harmonic transition-state theory on RPBE//rev-vdW-DF2 run on reaction AlH3(N(CH3)3)* → AlH3* + N(CH3)3* on Rh(111) precovered with 1.3 hfac per nm², 1.57 nm² cell, hfac: hexafluoroacetylacetonate (remark: it may split as it lands; only an estimate, as no saddle converged; may be too fast, as any rise to the separated fragments isn't counted) finished: log10 k_f(200 °C) in s⁻¹ = -13.6, log10 k_f(300 °C) in s⁻¹ = -8.7, log10 k_f(400 °C) in s⁻¹ = -5.2
harmonic transition-state theory on r2SCAN+rVV10//rev-vdW-DF2 run on the reaction H2O* → OH* + H* on Al/Rh-terminated RhAl(110) precovered with 3.0 AlCl per nm², 1.01 nm² cell (remark: the same calculation in rev-vdW-DF2 missed its lab check on clean surfaces' barriers; the search may have missed a lower arrangement of the layer) finished: log10 k_f(200 °C) in s⁻¹ = 7.1, log10 k_f(300 °C) in s⁻¹ = 8.0, log10 k_f(400 °C) in s⁻¹ = 8.7, 300 °C reverse rate constant per site at unit coverages, log10(k/s⁻¹) = 1.7
harmonic transition-state theory on optB88-vdW//rev-vdW-DF2 run on reaction cyclo[C(CH2CH3)CH2CH2CHCH]* → EtCpH* + H* on Al/Ru-terminated RuAl(110), EtCpH: 1-ethylcyclopentadiene (remark: the same calculation in rev-vdW-DF2 missed its lab check on barriers) finished: log10 k_f(200 °C) in s⁻¹ = 10.9, log10 k_f(300 °C) in s⁻¹ = 11.3, log10 k_f(400 °C) in s⁻¹ = 11.5, 300 °C reverse rate constant per site at unit coverages, log10(k/s⁻¹) = 7.1
harmonic transition-state theory on optB88-vdW//rev-vdW-DF2 run on elementary step SiH3Cl* → SiH2Cl* + H* on CoSi2(111) (Si termination) with acac pre-adsorbed at 3.4 per nm², 1.49 nm² cell, acac: acetylacetonate (remark: the same calculation in rev-vdW-DF2 missed its lab check on clean surfaces' barriers; the layer has a lower arrangement that the search missed; a lower path, on which other bonds change too, may exist; a lower path may have been missed; DFT didn't follow the whole path) finished: log10 k_f(200 °C) in s⁻¹ = -2.8, log10 k_f(300 °C) in s⁻¹ = -0.4, log10 k_f(400 °C) in s⁻¹ = 1.2, log10 of the unblocked reaction probability per gas-surface encounter at 300 °C (no blocking by the layer) = -12.9